DFT results

- Co1 Fe1 Ru1 Si1 (#216): DFT-LDA average volume per atom 11 Å³/atom
- Cd2 P2 Sr1, (0001)-cut slab, ~15 Å thick, indexed on the ordered crystal's axes, outermost Cd replaced by Mg: GGA-PBE average nearest-neighbor distance 2.726 angstrom, z_max − z_min of the atomic positions 12.36 angstrom, dNN between a substituted site and the rest of the film 2.588 angstrom
- As2 In4 P1 Sb1 (#25), neutral point defect P_Sb, supercell of 32 atoms: GGA-PBE theoretical E_gap (HOMO-LUMO) 0.000 eV
- Hf1 Si8 Ta2 Ti1 (#8): GGA-PBEsol average volume per atom 15 Å³/atom
- stishovite (SiO2) (P42/mnm), (110) surface, 8.8 Å film: HSE06@PBE CBM depth below vacuum 3.4 eV; vs experimental value: SiO2 (amorphous): electron affinity = 0.9 eV (300 K, approximate)
- Hf2 Mn1 Sb2 Ta3 (#6): vdW-DF density of states within about 0.4 eV of the Fermi energy 0.752 states/eV per atom, spin polarization around the Fermi energy -9.72 %, highest spin moment of any atom 2.014 μ_B
- Ge1 Ru4 Si3 (#146), point defect Ga_Ge, 1 in every 4 substituted: GGA-PBE (remark: doubtful: it includes the strain energy of another functional's geometry) ΔE_sub -0.1 eV
- nickeline (NiAs) (P63/mmc): GGA-PBE density of states within about 0.4 eV of the Fermi energy 0.598 states/eV per atom
- Se1 Te4 Zn5 (#160), (11-20) slab, 8.5 Å thick film: WC (remark: doubtful: it includes the strain energy of another functional's geometry) γ_surf 0.3 J m-2
- Al4 As3 P1 (#215): revPBE+D3(BJ) average electron effective mass 0.30 m₀
- orthorhombic SrHfO₃ (#62), (001) slab, 11.5 Å thick film: DFT-LDA CBM depth below vacuum 2.4 eV
- Al1 Hf2 Ni2 (#127), (100) slab, 10.5 Å thick film: DFT-LDA (remark: doubtful: it includes the strain energy of another functional's geometry) γ_surf 2.7 J m-2